DFT results

According to PBEsol+U, TiSr2GeO6 [Fm-3m, #225] has a bulk modulus of 186 GPa. At the PET-OMat-S (machine-learned potential) level, Cu2Li3SbO6 [C2/m, #12] shows a bulk modulus of 89 GPa. Experiment gives Rb (Im-3m) a bulk modulus of 3 GPa. According to DFT (r2SCAN), Rb [Im-3m] has a bulk modulus of 3 GPa. At the PET-OMat-S (machine-learned potential) level, Cr4ZnCoO8 [F-43m, #216] shows a bulk modulus of 171 GPa. In experiments on InN (P63mc), the bulk modulus is 125 GPa (wurtzite, X-ray diffraction). According to MACE-MPA-0+D3(BJ) (machine-learned potential), hexagonal InN has a bulk modulus of 120 GPa. According to PET-OMAD-S (machine-learned potential), Al4CuAg [P4/mmm, #123] has a bulk modulus of 84 GPa. At the AM05 level, Sc2O2Se [I4/mmm, #139] shows a bulk modulus of 101 GPa. In the lab, Bi (R-3m) shows a bulk modulus of 31.5 GPa (298 K, isothermal). At the DFT (LDA) level, simple cubic Bi [Pm-3m] shows a bulk modulus of 58 GPa. According to Stillinger-Weber (force field), Zn3Hg5S7Se [P3m1, #156] has a bulk modulus of 78 GPa. At the PET-OMat-S (machine-learned potential) level, Cd4SSeTe2 [P3m1, #156] shows a bulk modulus of 40 GPa. According to SevenNet-l3i5 (machine-learned potential), Pt4GeSi [Pmc21] has a bulk modulus of 165 GPa. At the DFT (PBE) level, AlCNi3 [Pm-3m] shows a bulk modulus of 202 GPa. According to PET-OMat-S (machine-learned potential), WPbNa6O8 [P2, #3] has a bulk modulus of 61 GPa. According to DFT (PBE), Sn3Ge3P8 [R-3m, #166] has a bulk modulus of 66 GPa. When Ag (Fm-3m) is measured, the bulk modulus is 104 GPa (fcc, 293 K, adiabatic). According to GFN1-xTB (tight binding), Ag [Fm-3m] has a bulk modulus of 113 GPa. At the PET-MAD-S 1.6 (machine-learned potential) level, Ga4AlAs2Sb3 [R3m] shows a bulk modulus of 55 GPa.